Crystal; Symmetry; Case; Method; Wire-grid extinction ratio (ER) at λ = 202 nm [dB]; Wire grid polarizer transmission (202 nm) [%]
Mn2V3O8; P31c; gap: HSE06, wavelength: 202, period: 105, width: 31, height: 157; Meep, on r2SCAN+U with the gap of HSE06; 25.6; 32